Simulation summary

compound & case & theory & remark & result \\
\hline
bare Ir(111) & C atom (bonded to 3 H and C) of intact adsorbed Pt(MeCp)Me3, coverage 0.98 per nm² & RPBE ΔSCF on r2SCAN+rVV10 geometries & not checked against measurements & core-level C 1s binding-energy shift (relative to C bonded to 3 H and C in gaseous Pt(MeCp)Me3, after adding the adsorbate-free surface's work function) -0.72 eV \\
SiH4 adsorbed on the Mo(110) surface precovered with 10.7 × 10^14 F atoms/cm² & surface cell area 1.12 nm² & rev-vdW-DF2 & the layer rearranges into a higher form than its reference, and a lower one may exist; an adsorbed state may be short-lived; it may split as it lands; the layer has a lower arrangement that the search missed & shortest bond from adsorbate Si to surface Mo 2.56 Å; shortest bond from adsorbate H to surface Mo 1.82 Å; longest Si-H bond length within the adsorbate 1.77 Å \\